First-principles data

Calculations on a (110)-cut slab of CsI (~11 Å thick, outermost Cs replaced by K) with DFT (LDA) yield a theoretical VBM–CBM gap of 3.08 eV. With DFT (LDA), we obtain for a sheet of MoReSe4 (Cm) (3 layers) an electronic DOS in a window of about ±0.2 eV centered on the Fermi energy of 0.417 states/eV per atom. Calculations on a (110) slab of YAuPb (F-43m) (slab thickness = 9.5 Å) with PET-MAD-S 1.6 (machine-learned potential) yield a surface energy of 1.08 J m⁻². Calculations on Ga5Al3Se8 (P3m1) with r2SCAN+D3(BJ) yield an a of 3.751 Å and a c of 32.37 Å. Calculations on a neutral Cu vacancy in SrCuP (P63/mmc) (24-atom cell, from the pure elements) with MACE-MPA-0 (machine-learned potential) yield an energy of formation of 0.50 eV. Experimentally, Bi2Te3 (R-3m) has an ionisation energy of 5.3 eV (photoemission threshold). With PBE0@PBE, we obtain for an isolated sheet of Bi2Te3 (R-3m) (3-layer slab) an ionisation energy of 5.28 eV. Calculations on a (110) slab of cubic InN (slab thickness = 12.5 Å) with DFT (r2SCAN) yield a ⟨d_NN⟩ of 2.133 Å, a film thickness t from the outermost nuclear positions of 10.70 Å and a minimum distance between any two atoms of 2.063 Å. Calculations on a (010) film of ZrO2 (about 8 Å thick, with W for the outermost Zr) with HSE06@PBE yield a theoretical minimum vertical band gap of 2.748 eV.